Computed values

- 2-atom Bi cluster on the Ru(0001) surface, lowest-energy structure lying parallel to the surface: r2SCAN+rVV10 min. d(Bi–Bi), intracluster 3.43 Å, distance to the nearest surface Ru atom 2.72 Å, net Bader charge of the cluster 0.44 e, m_s of the cluster (Hirshfeld, net) 0.0 μ_B, metal–support adhesion energy of the whole cluster, with the free cluster held in its adsorbed shape (positive if bound) 7.51 eV